Simulation summary

We ran r²SCAN on rhombohedral IrO3 (space group R-3c, no. 167) and found that its calculated band gap E_g is 0.00 eV.